r²SCAN+rVV10 run on OH-terminated α-cristobalite SiO2(101) with 4.9 OH nm⁻² as single silanols, reaction O-WF5* + MeOH → O-WF4(OMe)* + HF (co-reactant's ligand exchange; following O-H* + WF6 → O-WF5* + HF; the grafted W is bonded to one O of the surface), A_cell = 1.63 nm² finished: TS bond length of the new W-O bond = 1.99 angstrom, TS bond length of the new H-O bond = 1.06 angstrom, TS bond length of the new H-F bond = 1.19 angstrom, transition-state O-H bond length, shorter of the two bonds broken = 1.15 angstrom, interatomic O-H distance at the TS for the longer of two bonds that break = 1.44 angstrom, TS bond length of the scissile W-F bond = 2.15 angstrom
r²SCAN on HSE06 geometries run on alpha-Al2O3 in R-3c, no. 167, Be_Al center, charge +2, spin 3/2, about C3 symmetry, nucleus: Be with 3 O at 1.58 Å, part of the defect, 2.84 Å from the atom with the most spin finished: isotropic part of the beryllium-9 hyperfine coupling tensor = 0.25 MHz, ⁹Be anisotropic hyperfine parameter b (A∥ = a + 2b) = -0.15 MHz, e²qQ/h (⁹Be) = 2.09 MHz, N↑ − N↓ in the atom's Voronoi cell = -0.005 electrons
r²SCAN on HSE06 geometries run on monoclinic ZrO2, Tc_Zr center, charge 0, spin 3/2, about C1 symmetry, nucleus: O with 1 Tc at 2.12 Å and 3 Zr at 2.16 to 2.29 Å, 2.12 Å from the atom with the most spin finished: ¹⁷O quadrupolar coupling constant CQ = -1.93 MHz, N↑ − N↓ in the atom's Voronoi cell = 0.064 electrons
transition-state theory on rev-vdW-DF2//r²SCAN+rVV10 run on beta-ZrF4 (-111), ligand transfer F* + BBr3 → Br* + BFBr2, which hands Br to a top Zr atom (originally bonded to 6 F), 1.80 nm² slab cell (remark: r2SCAN+rVV10 missed its lab check on barriers) finished: log10 of the rate per empty site in s⁻¹ for gas-phase reactant at 1 Torr crossing the barrier at 150 °C = -1.0, log10 of the rate per empty site in s⁻¹ for gas-phase reactant at 1 Torr crossing the barrier at 250 °C = -0.7, log10 of the rate per empty site in s⁻¹ for gas-phase reactant at 1 Torr crossing the barrier at 350 °C = -0.4, log10(k/s⁻¹) from the adsorbed state at 150 °C = 6.5, log10(k/s⁻¹) from the adsorbed state at 250 °C = 7.6, log10(k/s⁻¹) from the adsorbed state at 350 °C = 8.3
PBEsol run on Ir in Fm-3m, no. 225, copper impurity atom on the (111) facet, Cu adsorbed at a terrace fcc site, one atom every 8.1 Å along the step direction, unreconstructed stepped (332) surface with 12.5 Å wide terraces separated by close-packed, {111}-microfaceted B steps finished: perpendicular distance d⊥ above the bulk-terminated terrace = 1.85 angstrom, d_min(Cu-Ir) = 2.49 angstrom
rev-vdW-DF2 run on NH2NH adsorbed on Ru(0001) precovered with 2.0 CH2CHCHCH2 per nm², 1.02 nm² cell finished: shortest adsorbate-to-substrate N–Ru bond distance = 2.12 angstrom, N-H bond length of the adsorbed species = 1.03 angstrom, adsorbate N–N bond length = 1.45 angstrom
HISS run on N_3≡Mg configuration, Mg substituting for the dangling-bond Ga, near the interface of Si3N4 on the polar GaN faces, 0.6 Å from the Si3N4/Ga-face GaN(0001) interface (interface 1), on the GaN side (remark: one site in one model; the defect moves or rebonds away from this site; the same calculation in HSE06 missed its lab check) finished: ε(0/-2) − E_VBM, GaN = 3.65 eV
PBEsol ΔSCF on r²SCAN+rVV10 geometries run on clean Mo(110) surface, Ni atom (bonded to 3 C, and to 4 Mo of the surface) of intact adsorbed NiCp2, surface coverage 0.89 nm⁻² (remark: its lab check passed, but had no case like this; partly dissociated, with a bond stretched by over 18%; its calibration, in a metal, may not carry over; at best metastable, as a reacted form is lower; less sure for a transition metal in a compound) finished: binding energy of the Ni 2p3/2 photoemission line (zero at the Fermi level, calibrated using one measured line) = 852.76 eV